First-principles data

Calculations on the recoil ejection of SiF from the surface of Si(100)-(2×1), with one H on each dimer atom, then modified (H replaced by F: 3.4 per nm²) (kick along the outward normal to the group SiF as a whole, which has 3 Si-Si bonds to the surface and whose Si lies 1.51 Å below the highest atom, 1.18 nm² cell at 0 K, one trajectory after a recoil of 8.689 eV) with r2SCAN molecular dynamics yield a SiF kinetic energy perpendicular to the surface at 101.8 fs of 1.01 eV, a SiF kinetic energy perpendicular to the surface at 128.8 fs of 0.71 eV and a SiF kinetic energy perpendicular to the surface at 160.3 fs of 0.54 eV.